First-principles data

According to r2SCAN+rVV10, a polar o-phase (Pca21) Hf0.5Zr0.5O2 (100) film with 6 layers of metal ions and vacuum on both sides (polar axis c, Hf and Zr in alternate planes, 1×2 cell, bare, doped with 2 Y for Hf and 1 O vacancy per 51 Å² cell, dopants in the middle layers) (remark: not checked against measurements; the doped film is only metastable; the k-mesh can miss a band edge) has an ionisation energy (face with the higher vacuum level before doping) of 7.41 eV, an ionisation energy (face with the lower vacuum level before doping) of 7.65 eV, an electron affinity (face with the higher vacuum level before doping) of 3.37 eV, an electron affinity (face with the lower vacuum level before doping) of 3.62 eV and a computed band gap E_g (counting any surface states) of 4.0 eV.
At the r2SCAN+rVV10 level, a free-standing (111) film of 5 cation layers cut from monoclinic (P21/c) ZrO2 (with 4 × (O replaced by NH) on each face per 49 Å² cell) (remark: not checked against measurements; sensitive to the arrangement of H; the k-mesh can miss a band edge) shows an energy from the valence band maximum to the vacuum level (average of both surfaces) of 5.28 eV, a depth of the conduction band minimum below the vacuum level, averaged over both faces of 1.40 eV and a computed band gap E_g (counting any surface states) of 3.9 eV.
According to HSE06 on r2SCAN+rVV10 geometries, a vacuum-separated HfO2 (010) slab containing 2 cation planes and constructed from the antipolar orthorhombic structure (space group Pbca) (indexed on a 10.0 × 5.2 × 5.0 Å cell, bare) (remark: not checked against measurements; the film left that phase as it relaxed, and what it became depends on the search; the k-mesh can miss a band edge) has an energy from the valence band maximum to the vacuum level (average of both surfaces) of 9.14 eV, a depth of the conduction band minimum below the vacuum level, averaged over both faces of 3.54 eV and a computed band gap E_g (counting any surface states) of 5.6 eV.
According to r2SCAN+rVV10, a free-standing (001) film of 2 cation layers cut from tetragonal (P42/nmc) Hf0.5Zr0.5O2 (indexed on a 3.6 × 3.6 × 5.2 Å cell, Hf and Zr in alternate planes, bare, held to its symmetry) (remark: the same calculation in HSE06 missed its lab check; keeps its phase only while its symmetry is held; the k-mesh can miss a band edge) has an IE from the bulk valence band edge (two-face mean) of 7.48 eV.
At the r2SCAN+rVV10 level, a free-standing (10-10) film of 6 cation layers cut from wurtzite (P63mc) GaN (2×1 cell, with 1 NH3 taken up on each face per 33 Å² cell) (remark: the same calculation in HSE06 missed its lab check; sensitive to the arrangement of H; the k-mesh can miss a band edge) shows an IE from the bulk valence band edge (two-face mean) of 5.40 eV.
At the one-shot HSE06 on r2SCAN+rVV10 orbitals and geometries level, an unsupported w-ZnO(10-10) film (P6_3mc, 6 cation layers) (in-plane lattice relaxed, with areas as cut, bare) (remark: not checked against measurements; the k-mesh can miss a band edge) shows an energy from the valence band maximum to the vacuum level (average of both surfaces) of 7.03 eV, a depth of the conduction band minimum below the vacuum level, averaged over both faces of 4.53 eV and a computed band gap E_g (counting any surface states) of 2.5 eV.
At the one-shot HSE06 on r2SCAN+rVV10 orbitals and geometries level, a free-standing α-PbO2-type (Pbcn) TiO2(110) slab with 4 cation layers (indexed on a 4.5 × 5.5 × 4.9 Å cell, bare) (remark: this method missed its lab check; the k-mesh can miss a band edge) shows an IE from the bulk valence band edge (two-face mean) of 8.16 eV.
At the HSE06 on r2SCAN+rVV10 geometries level, free-standing α-Ga2O3 in the corundum structure (R-3c, (11-20) slab, thickness = 2 cation layers) (indexed on a 5.0 × 5.0 × 13.4 Å cell, bare) (remark: this method missed its lab check; it may have no barrier to the lower form; only metastable; the k-mesh can miss a band edge) shows an IE from the bulk valence band edge (two-face mean) of 9.04 eV.
According to HSE06 on r2SCAN+rVV10 geometries, a free-standing α-PbO2-type (Pbcn) GeO2(001) slab with 2 cation layers (indexed on a 4.3 × 5.3 × 4.8 Å cell, bare) (remark: not checked against measurements; the film left that phase as it relaxed, and what it became depends on the search; the k-mesh can miss a band edge) has an energy from the valence band maximum to the vacuum level (average of both surfaces) of 9.50 eV, a depth of the conduction band minimum below the vacuum level, averaged over both faces of 4.17 eV and a computed band gap E_g (counting any surface states) of 5.3 eV.